Simulation summary

| crystal | system | functional | remark | result |
|---|---|---|---|---|
| aqueous conversion of [Hg(C3H4N2)2(H2O)2]²⁺ (distorted seesaw, singlet, ligand bound by 2 ring N, protonated at ring N ×2) to [Hg(C3H4N2)2(H2O)]²⁺ (T-shaped, singlet, ligand bound by 2 ring N, protonated at ring N ×2) | balanced by liquid water; ligand, in any protonation state: pyrazole | ωB97M-V/SMD//B3LYP-D4 with no outer waters | not checked against measurements | standard Gibbs free energy change at 25 °C 3.1 kJ mol⁻¹ |
| a-InGaZnO (In:Ga:Zn = 4:1:1) | O atom (bonded to 2 In and 1 Ga; 2.83 Å from the defect) at interstitial H (charge -1; as H on metal; nearest metals In at 1.8 Å, In at 2.1 Å, Zn at 3.0 Å, In at 3.1 Å and In at 3.4 Å) | r²SCAN | not checked against measurements; a learned potential made the glass; usually not the lowest form at this charge; without the cell's charged background, about 0.2 eV higher per unit of positive charge; with the core hole its sign may differ | initial-state O 1s core-level shift (CLS) from the mean O binding energy in the defect-free film -0.02 eV; initial-state oxygen 1s core-electron binding energy minus that of the same atom without the defect -0.11 eV |